Q: What does r²SCAN give for Co3Al (P-3m1) (remark: not the ground state)?
A: The density of states within about 0.2 eV of the Fermi energy is 0.576 states/eV per atom, the ⟨v_F⟩ is 3.604 10⁵ m/s, the spin polarization near the Fermi level is -49.30 % and the maximum spin magnetic moment on a single atom is 1.998 μ_B.

Q: What does PBE+D4 give for AlB3P4 (Pmm2)?
A: The mean atomic volume is 16.9 Å³/atom.

Q: What does SevenNet-l3i5 (machine-learned potential) give for RuCo₃NiSi₁₀ (Imm2, No. 44) (biaxial ε_∥ = +2%, (001) plane) (remark: doubtful: it relaxed to a cell whose proportions differ from the given one's by over 8%)?
A: The E(ε) − E(0) is 2.642 meV per atom and the direction-averaged in-plane stress σ_ip (positive for tension) is 1.378 GPa.

Q: What does PBE+D3(BJ) give for AlCl₃ (C2/m, No. 12) (+2.4% biaxial strain in (001), no Poisson relaxation)?
A: The mean nearest-neighbour (NN) spacing is 2.349 angstrom, the shortest bond length from Cl to its first coordination sphere is 2.349 angstrom and the longest center-to-vertex distance in the Cl coordination polyhedron is 2.350 angstrom.

Task: estimate the LDA result for ScAlN₂ (P3m1, No. 156).
Answer: mean electronic dielectric constant ε_∞ 5.941

Q: What does rev-vdW-DF2 give for orthorhombic SiSe₂ (biaxial ε_∥ = +1.5%, (001) plane)?
A: The reciprocal of the direction-averaged inverse hole effective mass is 1.314 mₑ.

Task: estimate the r²SCAN result for GaAl3N4 (Pm) (Pm order with 42% unlike pairs).
Answer: cell length a 5.410 angstrom, lattice parameter b 3.125 angstrom, unit cell dimension c 10.08 angstrom, mass density 4.029 g/cm^3 and mean nearest-neighbour (NN) spacing 1.893 angstrom

Q: What does r²SCAN give for CoPdSbAs (Pmm2, No. 25) (biaxial ε_∥ = -2.4%, (001) plane)?
A: The density of states within about 0.2 eV of the Fermi energy is 0.522 states/eV per atom, the E(ε) − E(0) is 10.69 meV per atom and the direction-averaged in-plane stress σ_ip (positive for tension) is -4.226 GPa.